r2SCAN meta-GGA gives a Zn atom (bonded to 5 O; to 4 O without the defect; 2.16 Å from the defect) at interstitial H (charge -1; as a hydroxyl; nearest metals Zn at 2.2 Å, Ga at 2.4 Å, Ga at 2.6 Å, In at 2.7 Å and Ga at 3.1 Å) in InGaZnO4 in the amorphous phase (remark: such values missed their lab check; a learned potential made the glass; the structure isn't a minimum in HSE06; metals trap two of the electrons, and in HSE06 such forms are almost never as stable as charge +1; includes a lasting rearrangement of the glass) a C_Q(⁶⁷Zn) of 21.7 MHz and an electric field gradient asymmetry parameter of 0.69.